crystal  symmetry  system  method  remark  result
lithium niobate-type zinc metagermanate  -  -  LDA  doubtful: it includes the strain energy of another functional's geometry  formation energy per atom -2.0 eV per atom
(112̄0) UHg₂ surface  P6/mmm, no. 191  5.1 Å thick film  LDA  -  DOS near E_F (about ±0.2 eV) 2.608 states/eV per atom; spin polarisation of the electronic states near the Fermi level 55.94 %; largest on-site spin moment 2.613 μ_B
Al₂SnI₄Br₂  P1, no. 1  -  HSE06+D3  -  calculated band gap E_g 3.0 eV
majindeite (Mg₂Mo₃O₈)  -  bismuth atom occupying a magnesium lattice site (Bi(Mg)) (6-fold site), sublattice concentration 1/4  optB88-vdW  doubtful: it includes the strain energy of another functional's geometry  substitution energy E_sub 4.6 eV
CaTi₂O₄  Cmcm, no. 63  tin atom occupying a titanium lattice site (Sn(Ti)), sublattice concentration 1/12  r²SCAN+SOC  -  DOS near E_F (about ±0.4 eV) 0.392 states/eV per atom
Ba₄Mg₂RhCu  P6̄m2, no. 187  neutral rhodium-on-magnesium antisite defect (Rh(Mg)) (next to 3 Cu), periodic cell with 32 atoms  r2SCAN  -  DOS near E_F (about ±0.4 eV) 0.755 states/eV per atom
La₆AuGa  C2/m, no. 12  zinc atom occupying a gold lattice site (Zn(Au)), sublattice concentration 1/4  r2SCAN  -  a 7.838 Å; b-axis lattice constant 7.842 Å; c-axis lattice parameter 8.955 Å; average distance from the impurity site to the 8 nearest atoms 3.261 Å; ΔV/V (per-atom volumes) -0.099 %
antiperovskite MgCo₃C  Pm3̄m, no. 221  lithium atom occupying a magnesium lattice site (Li(Mg)), sublattice concentration 1/8  r2SCAN  -  a 3.744 Å; average distance from the impurity site to the 12 nearest atoms 2.609 Å; ΔV/V (per-atom volumes) -0.790 %
HfZrCSi  P4/mmm  -  MS-B86bl  -  DOS near E_F (about ±0.2 eV) 0.171 states/eV per atom; mean Fermi velocity ⟨v_F⟩ 4.504 10⁵ m/s
Ti₃WRu₂  -  film, in (110) orientation,, ≈9 Å thick, Ru → Co substitution at the outermost Ru sites  r2SCAN  doubtful  DOS near E_F (about ±0.2 eV) 0.810 states/eV per atom; spin polarisation of the electronic states near the Fermi level -8.23 %; largest on-site spin moment 1.361 μ_B
Zr₃Ta₅C₈  Cm, no. 8  neutral zirconium vacancy (V(Zr)) (site 3 of 3), 48-atom supercell, elemental reference states  PBEsol  -  formation energy E_f 7.7 eV
(010) MgPdF₄ surface  Cmmm, no. 65  13.3 Å thick film  r2SCAN  -  mean nearest-neighbor separation 1.985 Å; film thickness t from the outermost nuclear positions 12.22 Å; minimum atomic pair distance r_min 1.925 Å
Nb₂Pd₉Bi  P4/mmm, no. 123  neutral palladium vacancy (V(Pd)) (site 1 of 4), 24-atom supercell, elemental reference states  PBEsol  -  formation energy E_f 0.6 eV
SrCaInN  Cmcm  (001) surface, 4.9 Å film  HSE06  doubtful  E_vac − E_CBM 2.4 eV
(010) double perovskite Sc₂MnNiO₆ surface  -  10.7 Å thick film  PBEsol+U  not the ground state  ionization energy 6.0 eV
BaSrPt₂Te₂  Imm2, no. 44  -  PBEsol  -  average volume per atom 27 Å^3/atom